Computed values

compound & space group & system & theory & remark & result \\
\hline
Cu4InGa3O8 & P2/m & Zn substituting for Cu (site 1 of 2), 1 in 8 & r2SCAN+D3(BJ) & - & energy of substitution 0.40 eV \\
Si$_2$CGe & P3m1, #156 & neutral interstitial F atom, 36 atoms per supercell & PBE & - & electronic density of states near the Fermi level (within about 0.4 eV) 0.187 states/eV per atom \\
ordered Ge$_{0.5}$Si$_{2.5}$N$_4$ & I$\bar{4}$, #82 & O substitutional on N (next to 1 Ge and 2 Si), 1/16 substitution & PBEsol & - & length of lattice vector a 6.517 Å; c-axis lattice parameter 6.613 Å; mean dopant–neighbour distance over the 3 closest atoms 1.879 Å; lattice volume change on a per-atom basis 1.509 % \\
LiAlBr4 & Cmmm & neutral Al vacancy, 48-atom cell & PBEsol & - & average nearest-neighbor outward relaxation at the defect site 0.029 Å; maximum atomic displacement in the host lattice 0.531 Å \\
ruthenium zinc boride (RuZnB$_4$) & Pmm2, #25 & (110) slab, t$_{film}$ = 9.8 Å & PBEsol & - & work function φ 4.36 eV \\
strontium cadmium silicide (SrCdSi$_3$) & I4mm, #107 & (100) slab, t$_{film}$ = 9.3 Å & r2SCAN+D4 & - & work function φ 3.55 eV \\
Ru-Rh-Al compound RuRhAl & I4mm, #107 & neutral Rh antisite on the Ru site, 27-atom cell, chemical potentials of the pure elements & PET-MAD-S 1.6 (machine-learned potential) & - & defect formation enthalpy ΔH$_f$ -0.64 eV \\
InAlO3 & R3c & - & PBEsol & - & E$_{form}$ -2.36 eV atom⁻¹ \\
PtSnS$_2$Te$_2$ & - & nanosheet & PBEsol & - & length of lattice vector a 3.711 Å; cell parameter along the b axis 6.546 Å; average nearest-neighbor distance 2.534 Å; geometric thickness (center to center of the outermost atoms) 3.589 Å; mean Te–neighbor distance (3 nearest neighbors) 2.815 Å \\
MgI2 & - & neutral I vacancy in a sheet, 36-atom cell & PBEsol & - & total spin moment per cell 1 μ_B; maximum spin magnetic moment on a single atom 0.030 μ_B \\
Zn5S2Se2Te & I-4m2 & - & PET-OMat-S (machine-learned potential) & - & elastic stiffness constant C$_{44}$ 36.80 GPa; Hill-averaged Poisson ratio 0.291; v$_L$ (polycrystal) 4.413 km/s; v$_t$ (polycrystal) 2.397 km/s; θ$_D$ from the mean sound velocity 278.8 K \\
Al$_3$GaP$_2$As$_2$ & Pm, #6 & Pb substitutional on Ga, 1/4 substitution & LDA & doubtful: it includes the strain energy of another functional's geometry & energy of substitution 1.67 eV \\
SnGeSb4Se8 & - & As substituting for Se (site 4 of 8) in a sheet, 6.25% As & LAK & doubtful & work function φ 5.14 eV \\
Sb4SSe2Te3 & - & Bi substituting for Se (6-fold site) in a sheet, 1 in 4 & PBE & doubtful: the moment doesn't fit the electron count, so bands are partly filled on this k-mesh & total spin moment per cell 0.778 μ_B; maximum spin magnetic moment on a single atom 0.108 μ_B \\
orthorhombic CaCl2 & Pnnm & (010) surface, 16.0 Å film & PBEsol & - & E$_{vac}$ − E$_{CBM}$ 2.60 eV \\
magnesiochromite (Cr$_2$MgO$_4$) & - & neutral Mg antisite on the Cr site, 28-atom cell, chemical potentials of the pure elements & PBE & not the ground state & defect formation enthalpy ΔH$_f$ -1.46 eV \\